Within RPBE on r2SCAN geometries, amorphous Ti42Si8N50 with one added Ru atom (seeded in the largest open-volume sites and relaxed, site-averaged) (remark: the same calculation in r2SCAN missed its lab check; a learned potential made the glass; some hops end in hardly any well; single hops understate the barrier to diffusion) is found to have a single-hop diffusion barrier, easiest hop of 0.90 eV and a saddle-point energy of the lowest-barrier hop relative to bulk Ru of 1.82 eV. The reaction C2H4(g) → C2H4* (addition to dangling bonds; one C atom bonds to each site) at the two atoms of one dimer (bare Ge and bare Ge) on otherwise hydrogen-terminated Si(001) 2x1 surface (2.36 nm² slab cell) was studied in transition-state theory on ωB97M-V//r2SCAN+rVV10 (remark: r2SCAN+rVV10 missed its lab check on barriers), where its base-10 logarithm of the rate constant (s⁻¹) at 800 °C, with the adsorbed state as the initial state equals 9.7 and its base-10 logarithm of the rate constant (s⁻¹) at 1000 °C, with the adsorbed state as the initial state equals 10.1.